| Crystal | Space group | Case | Theory | Result | experiment |
|---|---|---|---|---|---|
| TiHf₃CN₃ | Pm-3m, No. 221 | - | MS2 | average DOS within approximately ±0.2 eV of the Fermi level 0.349 states/eV per atom | - |
| MgO | P3m1, No. 156 | sheared by +3.6% between the [1-100] and [11-20] axes | r2SCAN+D4 | mean electronic dielectric constant ε_∞ 2.833; polarization-averaged long-wavelength refractive index 1.683 | unstrained MgO (Fm-3m): refractive index 1.71 (infrared, 1-5 um); unstrained MgO (phase not stated): electronic permittivity 2.95 (optical frequencies) |